Ni2Cu3 (P-3m1) by DFT-r2SCAN => bulk modulus 188 GPa
titanium manganese germanide (Ti6MnGe) (P-4m2) by DFT-r2SCAN (remark: the magnetic order is undecided) => highest magnetic moment on any atom 3.44 μ_B, μ_0M_s 0.17 T, unsigned degree of spin polarisation at EF 4 %, E(lowest non-FM order) − E(FM) 3 meV per magnetic atom
calcium manganese titanium nitride (CaMnTiN3) (Cmcm) by PET-OMat, harmonic, on a structure that the potential relaxed and DFT didn't => minimum optical mode frequency at Γ from a machine-learning force field (MLFF, imaginary modes negative) 69 1/cm, highest Γ-point phonon frequency without LO-TO splitting (machine-learning potential) 780 1/cm, minimum phonon frequency over cell-doubling q-points with a machine-learned interatomic potential (negative values denote imaginary frequencies) 35 1/cm, MLIP minimum phonon frequency ω_min (negative if imaginary, otherwise 0) 0 1/cm, phonon ω_max (MLIP) 780 1/cm, MLIP-predicted mean phonon wavenumber 332 1/cm
lanthanum palladium vanadium oxide (LaPd2VO6) (P-1) by DFT-r2SCAN => cell volume per atom 14.6 Å^3/atom
barium ruthenium phosphide (Ba3Ru2P4) (P41212) by DFT-r2SCAN => cell volume per atom 27.0 Å^3/atom
Tc3SnCu3CaO12 (R-3) by r2SCAN+U (remark: the magnetic order is undecided) => total magnetic moment per atom 0.00 μB/atom
titanium ruthenium oxide (Ti2RuO6) (P21/c) by DFT-r2SCAN => ΔEf -2.60 eV per atom
AlLiB4C4 (P21/c) by DFT-r2SCAN => bulk modulus 158 GPa
barium strontium zirconium oxide (BaSrZrO4) (Pbcm) by DFT-r2SCAN => cell volume per atom 16.2 Å^3/atom
RbNaZn2Se3 (C2/c), no spin by DFT-r2SCAN => cell volume per atom 27.8 Å^3/atom
Ta7S12 (C2/m) by r2SCAN+rVV10 => ΔEf -1.24 eV per atom
NiGaTe2 (I-42d) by r2SCAN+rVV10 => highest magnetic moment on any atom 0.37 μ_B, μ_0M_s 0.06 T, unsigned degree of spin polarisation at EF 26 %, E(lowest non-FM order) − E(FM) 5 meV per magnetic atom
B5C38N5 (Cm) by DFT-r2SCAN => ΔEf -0.24 eV per atom
CuMnCrO4 (Imma) by r2SCAN+rVV10 => bulk modulus 187 GPa
PtBaAs2O5 (Pnma) by DFT-r2SCAN => calculated band gap 2.34 eV
delafossite CuGaO2 (R-3m) by r2SCAN+rVV10 => rigidity modulus 66 GPa, modulus of elasticity 178 GPa